## wolframite-type InNbO4 (010)
r2SCAN meta-GGA results
E_vac − E_VBM: 7.30 eV

## PbTe (20-23) (P6_3/mmc)
r2SCAN+rVV10 results
E_vac − E_VBM: 4.37 eV
experimental value: PbTe (Fm-3m): ionisation energy 4.9 eV (photoemission threshold)

## La6TaO12 (21-31) (R-3)
r2SCAN meta-GGA results
E_vac − E_VBM: 5.33 eV

## FeSbO4 (010) (Cmmm)
r2SCAN meta-GGA results
E_vac − E_VBM: 7.53 eV

## Te2O5 (001) (P2_1)
r2SCAN meta-GGA results
E_vac − E_VBM: 7.42 eV

## Bi6Cr2O15 (110) (Ccc2), no spin
r2SCAN meta-GGA results
E_vac − E_VBM: 7.77 eV

## KZrS2F (001) (P2_1/m)
r2SCAN+rVV10 results
E_vac − E_VBM: 6.07 eV

## ordered CdTe0.2Se0.8 (11-20) (P3m1)
r2SCAN meta-GGA results
E_vac − E_VBM: 5.73 eV

## Cu6CrO8 (110) (Fm-3m)
r2SCAN meta-GGA results
E_vac − E_VBM: 5.21 eV

## Cd2TeSe (P-4m2), (112) surface
r2SCAN+rVV10 results
E_vac − E_VBM: 5.70 eV

## double perovskite Ca2NiWO6 (010)
r2SCAN+U results
E_vac − E_VBM: 6.49 eV

## olivine-type Ca2SnS4 (121)
r2SCAN+rVV10 results
E_vac − E_VBM: 5.69 eV

## Na2CrF4 (10-2) (P2_1/c)
r2SCAN meta-GGA results
E_vac − E_VBM: 2.91 eV

## CdZnSe2 (P-4m2), (112) surface
r2SCAN+rVV10 results
E_vac − E_VBM: 5.96 eV

## NiGeO2 (101) (P2_1)
r2SCAN+U results
E_vac − E_VBM: 4.83 eV

## Ba4FeNbO8 (Cmmm), (100) surface
r2SCAN+U results
E_vac − E_VBM: 3.00 eV